Computed values

Calculations on a Cl atom (bonded to W) of intact adsorbed WCl5 on clean Co(0001) surface (adsorbed at an areal density of 1.19/nm²) with RPBE ΔSCF on r2SCAN+rVV10 geometries (remark: not checked against measurements; a charge-transfer final state, so the main line may lie higher) yield a ΔBE(Cl 2p3/2) vs. Cl bonded to H in HCl(g) (adsorbate-free surface work function Φ added) of -4.77 eV. With PBEsol ΔSCF on r2SCAN+rVV10 geometries, we obtain for a Cl atom (in Cl5Si2; bonded to Si, and to Hf of the surface) of the adsorbed product of the step O-H* + Si2Cl6 → O-Si(SiCl3)Cl2* + HCl (SiCl3 = trichlorosilyl) on monoclinic HfO2(001) hydroxylated to 7.6 bridged OH groups/nm² (adsorbed at an areal density of 0.95/nm²) (remark: not checked against measurements; the product may have lower forms) a chemical shift ΔE_b of the chlorine 2p3/2 binding energy relative to chlorine bonded to silicon in Si2Cl6 vapour of -1.82 eV. With PBEsol ΔSCF on r2SCAN+rVV10 geometries, we obtain for a Cl atom (bonded to 3 Pt of the surface) of the adsorbed product of the step WCl5 → WCl4* + Cl* on clean Pt(111) surface (adsorbed at an areal density of 0.94/nm²) (remark: not checked against measurements; the program warned about the relaxation's electronic state; the product may have lower forms) a ΔBE(Cl 2p3/2) vs. Cl bonded to H in HCl(g) (adsorbate-free surface work function Φ added) of -2.99 eV. Calculations on a Cl atom (bonded to Si; one of 2 alike) of intact adsorbed Si2Cl6 on bare W(110) (coverage 0.88 per nm²) with r2SCAN ΔSCF on r2SCAN+rVV10 geometries (remark: not checked against measurements; at best metastable, as a reacted form is lower; a charge-transfer final state, so the main line may lie higher) yield a ΔBE(Cl 2p3/2) vs. Cl bonded to Si in Si2Cl6(g) (adsorbate-free surface work function Φ added) of -0.88 eV and a Cl 2p3/2 BE shift due to final-state effects, referenced to Cl bound to Si in Si2Cl6 vapor (WF of the adsorbate-free surface added to the BE) of -2.10 eV. With PBEsol ΔSCF on r2SCAN+rVV10 geometries, we obtain for a Cl atom (bonded to W; accepting 2 H bonds from O; one of 3 alike) of intact adsorbed WOCl4 on surface-hydroxylated (0001) α-Al2O3 (areal density of bridging OH = 15.3 nm⁻²) (adsorbed at an areal density of 0.73/nm²) (remark: not checked against measurements; a bond of the surface opens; less sure, as electrons probably drifted into a level that the hole pulls down) a chemical shift ΔE_b of the chlorine 2p3/2 binding energy relative to chlorine bonded to tungsten in WOCl4 vapour of -2.62 eV. Calculations on a Cl atom (bonded to Mo, and to 2 Mo of the surface) of intact adsorbed MoOCl4 on Mo(110), with half a layer of O in threefold hollows (2×1) (coverage 0.89 per nm²) with RPBE ΔSCF on r2SCAN+rVV10 geometries (remark: not checked against measurements; partly dissociated, with a bond stretched by over 18%; at best metastable, as a reacted form is lower) yield a ΔBE(Cl 2p3/2) vs. Cl bonded to Mo in MoOCl4(g) (adsorbate-free surface work function Φ added) of -1.98 eV. Calculations on a Cl atom (bonded to Si, and to Zr of the surface; accepting an H bond from O) of intact adsorbed Si2Cl6 on monoclinic ZrO2(-111) hydroxylated to 4.5 bridged OH groups/nm² (adsorbed at an areal density of 0.75/nm²) with r2SCAN ΔSCF on r2SCAN+rVV10 geometries (remark: not checked against measurements; partly dissociated, with a bond stretched by over 18%; a bond of the surface opens) yield a chemical shift ΔE_b of the chlorine 2p3/2 binding energy relative to chlorine bonded to silicon in Si2Cl6 vapour of -2.91 eV, an initial-state component of the Cl 2p3/2 binding energy shift with respect to Cl bound to Si in gaseous Si2Cl6 of -1.52 eV and a Cl 2p3/2 BE shift due to final-state effects, referenced to Cl bound to Si in Si2Cl6 vapor of -1.39 eV. With HSE06 ΔSCF on r2SCAN+rVV10 geometries, we obtain for a Cl atom (in Cl3Ti; bonded to Ti; accepting an H bond from O) of the adsorbed product of the step O-H* + TiCl4 → O-TiCl3* + HCl on (010)-oriented β-Ga2O3 with a hydroxylated surface (terminal OH: 5.8 × 10¹⁴ cm⁻², bridging OH: 5.8 × 10¹⁴ cm⁻²) (adsorbed at an areal density of 0.73/nm²) (remark: not checked against measurements; the product may have lower forms) a chemical shift ΔE_b of the chlorine 2p3/2 binding energy relative to chlorine bonded to titanium in TiCl4 vapour of -1.99 eV.